First-principles data

## CsCuMgTe2 [I-4m2]
DFT-r2SCAN results
formation enthalpy: -0.90 eV atom⁻¹

## CsLa$_8$Zn$_4$Si$_3$AsO$_9$ [No. 11]
DFT-r2SCAN results
formation enthalpy: -2.36 eV atom⁻¹

## Sm$_2$YAu$_3$Sb$_4$ [No. 9]
DFT-r2SCAN results
formation enthalpy: -0.97 eV atom⁻¹

## SrSnSe2 [R-3m]
r2SCAN+rVV10 results
formation enthalpy: -1.36 eV atom⁻¹

## Fe$_3$CuAl$_4$ [No. 1]
DFT-r2SCAN results
formation enthalpy: -0.17 eV atom⁻¹

## La4C5 [Pbam]
DFT-r2SCAN results
formation enthalpy: -0.30 eV atom⁻¹

## orthorhombic dysprosium aluminate
SCAN results
formation enthalpy: -3.69 eV atom⁻¹
experimental value: formation enthalpy = -1794.6 kJ/mol (perovskite, 298 K)

## Zn8Ta7O24(HCO3) [Pm]
r2SCANh results
formation enthalpy: -2.29 eV atom⁻¹

## Cs$_8$Na$_2$In$_2$OS$_7$ [No. 1]
r2SCAN+rVV10 results
formation enthalpy: -1.35 eV atom⁻¹

## lithium calcium silicate [No. 121]
DFT-r2SCAN results
formation enthalpy: -2.91 eV atom⁻¹

## Li$_2$ZnSe$_2$ [No. 25]
r2SCAN+rVV10 results
formation enthalpy: -1.15 eV atom⁻¹

## Cd$_5$(SH)$_2$S$_3$BrCl [No. 36]
HSE06+D3 results
formation enthalpy: -0.69 eV atom⁻¹

## Ta13InS2 [P4/mmm]
DFT-r2SCAN results
formation enthalpy: -0.23 eV atom⁻¹

## CsCo$_3$O$_6$ [No. 63]
DFT-r2SCAN results
formation enthalpy: -1.38 eV atom⁻¹

## Lu2O2S [P-3m1]
r2SCAN+rVV10 results
formation enthalpy: -3.52 eV atom⁻¹

## Li$_{18}$CaMg$_2$Hf$_6$Zr$_6$N$_{24}$ [No. 164]
DFT-r2SCAN results
formation enthalpy: -1.41 eV atom⁻¹

## Hf$_4$Mo$_4$C$_7$N [No. 186]
DFT-r2SCAN results
formation enthalpy: -0.68 eV atom⁻¹

## magnesium hexafluorostannate [No. 148]
r2SCAN+rVV10 results
formation enthalpy: -3.22 eV atom⁻¹

## Sr2MgSe3 [Cmc21]
r2SCAN+rVV10 results
formation enthalpy: -1.99 eV atom⁻¹

## Ca$_8$HgGe$_{15}$O$_{40}$ [No. 8]
HSEsol results
formation enthalpy: -2.15 eV atom⁻¹

## Th$_3$Ge [No. 82], spin-unpolarized
DFT-r2SCAN results
formation enthalpy: -0.42 eV atom⁻¹

## Li$_6$TlLa$_3$Te$_8$ [No. 164]
r2SCAN+rVV10 results
formation enthalpy: -1.34 eV atom⁻¹

## CaSn$_2$F$_9$ [No. 1]
DFT-r2SCAN results
formation enthalpy: -3.07 eV atom⁻¹

## CaY3CuAu3GaSi3 [P63/mmc]
DFT-r2SCAN results
formation enthalpy: -0.79 eV atom⁻¹